Computed values

crystal; symmetry; functional; atomic volume [Å³ per atom]
Fe3RhN; P4/mmm; DFT-r2SCAN; 11.8
RbCa₂Tl; Fm3̄m; DFT-r2SCAN; 34.4